DFT-PBEsol predicts that the (11-20) facet of Li2Zn (R3m, #160) (d_slab = 10.0 Å) has a DOS within ~0.2 eV of EF of 0.389 states/eV per atom.